First-principles data

r2SCAN gives IrO2 (P42/mnm) (-3% uniaxial strain along [001]) a density of states N(E) averaged over approximately EF ± 0.2 eV of 0.476 states/eV per atom, a direction-averaged ωp of 3.941 eV, a bare in-plane plasma frequency ωp,ab of 4.338 eV, a Drude plasma energy ħω_p along the c axis of 2.992 eV, a ⟨ρλ⟩ (orientational average) of 11.87 10⁻¹⁶ Ω m² and a basal-plane ρλ of 10.24 10⁻¹⁶ Ω m².

HSEsol predicts that TaW2Ru (F-43m) has a density of states N(E) averaged over approximately EF ± 0.2 eV of 0.526 states/eV per atom and a ⟨vF⟩ of 4.824 10⁵ m/s.

HSE06 gives TiNb₂Cr (#123) a density of states N(E) averaged over approximately EF ± 0.2 eV of 0.883 states/eV per atom and a ⟨vF⟩ of 4.486 10⁵ m/s.

PBEsol predicts that cubic ZrPt₃ ((001) plane strained biaxially by -1.5%) has a density of states N(E) averaged over approximately EF ± 0.2 eV of 0.136 states/eV per atom, an E_strained − E_unstrained of 8.999 meV per atom and a ⟨σ∥⟩ (tension positive) of -6.244 GPa.

r2SCAN gives NbSi₃CGe₃ (#25) a density of states N(E) averaged over approximately EF ± 0.2 eV of 0.414 states/eV per atom.

SOGGA gives Sb₃AlN₃P (#156) (remark: doubtful: it relaxed to a cell whose proportions differ from the given one's by over 8%) a density of states N(E) averaged over approximately EF ± 0.2 eV of 0.301 states/eV per atom.

r²SCAN+SOC gives SrPt₂Al (#166) a density of states N(E) averaged over approximately EF ± 0.2 eV of 0.387 states/eV per atom and a ⟨vF⟩ of 6.089 10⁵ m/s.

MS2 predicts that iridium monosilicide (#129) has a density of states N(E) averaged over approximately EF ± 0.2 eV of 0.657 states/eV per atom.

PBEsol predicts that CaMg₂Cd₃ (#123) has a density of states N(E) averaged over approximately EF ± 0.2 eV of 0.358 states/eV per atom.

HSE12s gives Ag₂CuIn (#44) a density of states N(E) averaged over approximately EF ± 0.2 eV of 0.251 states/eV per atom and a ⟨vF⟩ of 14.12 10⁵ m/s.

PBEsol predicts that ZrVP (#189) (cell parameters taken from ZrMoP) has a density of states N(E) averaged over approximately EF ± 0.2 eV of 0.902 states/eV per atom, a degree of spin polarisation around EF of -31.00 % and a largest local magnetic moment (spin contribution) of 0.860 Bohr magnetons.

r²SCAN+rVV10 gives MgNi₄Sb (#216) a density of states N(E) averaged over approximately EF ± 0.2 eV of 0.832 states/eV per atom.

HSE06 predicts that TaMo₆ (#166) (+2% (0001) biaxial strain, out-of-plane dimension fixed) has a density of states N(E) averaged over approximately EF ± 0.2 eV of 0.348 states/eV per atom, an E_strained − E_unstrained of 23.80 meV per atom and a ⟨σ∥⟩ (tension positive) of 11.57 GPa.

TASK gives W2Ti (Cmcm) a density of states N(E) averaged over approximately EF ± 0.2 eV of 0.776 states/eV per atom.

LDA gives ZrInSi₂ (#123) a density of states N(E) averaged over approximately EF ± 0.2 eV of 0.607 states/eV per atom.

optB86b-vdW gives CaIrRuGe2 (I-4m2) a density of states N(E) averaged over approximately EF ± 0.2 eV of 0.505 states/eV per atom.

HSE03 gives Y2AgGe (Amm2) a density of states N(E) averaged over approximately EF ± 0.2 eV of 0.533 states/eV per atom and a ⟨vF⟩ of 3.180 10⁵ m/s.

PBEsol predicts that LuZr₃ (#123) has a density of states N(E) averaged over approximately EF ± 0.2 eV of 1.552 states/eV per atom, a ⟨vF⟩ of 2.789 10⁵ m/s, a direction-averaged ωp of 4.372 eV, a bare in-plane plasma frequency ωp,ab of 4.386 eV, a Drude plasma energy ħω_p along the c axis of 4.344 eV and a ⟨ρλ⟩ (orientational average) of 8.684 10⁻¹⁶ Ω m².

r2SCAN predicts that LiAg₂Ge (#225) has a density of states N(E) averaged over approximately EF ± 0.2 eV of 0.237 states/eV per atom, a ⟨vF⟩ of 10.83 10⁵ m/s, a direction-averaged ωp of 6.720 eV and a ⟨ρλ⟩ (orientational average) of 11.84 10⁻¹⁶ Ω m².

PBEsol gives TaVNi₆ (#65) (+2% [100] uniaxial strain) a density of states N(E) averaged over approximately EF ± 0.2 eV of 0.560 states/eV per atom, an E_strained − E_unstrained of 4.208 meV per atom and a uniaxial stress σ (positive in tension) of 5.856 GPa.

rSCAN gives Zr₅In₃ (#65) a density of states N(E) averaged over approximately EF ± 0.2 eV of 0.849 states/eV per atom.

PBEsol predicts that LaNi₃ZnAl (#10) has a density of states N(E) averaged over approximately EF ± 0.2 eV of 0.764 states/eV per atom, a modulus of rigidity (Hill average) of 47.82 GPa, an aggregate Young's modulus Y (VRH) of 126.9 GPa, a direction-averaged ωp of 4.195 eV, a ⟨ρλ⟩ (orientational average) of 11.66 10⁻¹⁶ Ω m² and a Poisson's ratio (Voigt–Reuss–Hill average) of 0.327.

rMS-RPBEl predicts that ZrMo₂CN₂ (#107) (cell parameters taken from ZrNb₂CN₂) has a density of states N(E) averaged over approximately EF ± 0.2 eV of 0.441 states/eV per atom.

PBEsol predicts that Ag₂Au (#139) ((001) plane strained biaxially by +1%) has a density of states N(E) averaged over approximately EF ± 0.2 eV of 0.281 states/eV per atom, a ⟨vF⟩ of 11.67 10⁵ m/s, an E_strained − E_unstrained of 0.921 meV per atom and a ⟨σ∥⟩ (tension positive) of 0.720 GPa.

r2SCAN gives V₃HfCN₃ (#107) (cell parameters taken from Ti₃HfCN₃) a density of states N(E) averaged over approximately EF ± 0.2 eV of 0.598 states/eV per atom, a degree of spin polarisation around EF of 52.42 % and a largest local magnetic moment (spin contribution) of 1.232 Bohr magnetons.

r²SCAN+D3(BJ) predicts that Hf₂TiSe₃Te₃ (#156) (at a pressure of 2 GPa) has a density of states N(E) averaged over approximately EF ± 0.2 eV of 0.241 states/eV per atom.

r²SCAN+rVV10 gives ZrSi₂Ge (#139) a density of states N(E) averaged over approximately EF ± 0.2 eV of 0.485 states/eV per atom and a ⟨vF⟩ of 6.303 10⁵ m/s.

r2SCAN predicts that niobium(IV) sulfide (#166) ((0001) plane strained biaxially by -1.5%) has a density of states N(E) averaged over approximately EF ± 0.2 eV of 0.558 states/eV per atom and a ⟨vF⟩ of 4.653 10⁵ m/s.

HISS+SOC gives In₂GaAs₂Sb (#164) (shear strain of +3.38% between the [0001] and [11̄00] directions) a density of states N(E) averaged over approximately EF ± 0.2 eV of 0.407 states/eV per atom.

BEEF-vdW predicts that trinickel silicide (#194) has a density of states N(E) averaged over approximately EF ± 0.2 eV of 0.609 states/eV per atom.

HSE06 gives Sc₂Pd₂HgAu (#38) a density of states N(E) averaged over approximately EF ± 0.2 eV of 0.382 states/eV per atom.

PBEsol predicts that AgYAl₄ (#71) has a density of states N(E) averaged over approximately EF ± 0.2 eV of 0.408 states/eV per atom, a modulus of rigidity (Hill average) of 32.64 GPa, an aggregate Young's modulus Y (VRH) of 84.90 GPa, a direction-averaged ωp of 4.980 eV, a ⟨ρλ⟩ (orientational average) of 14.17 10⁻¹⁶ Ω m² and a Poisson's ratio (Voigt–Reuss–Hill average) of 0.301.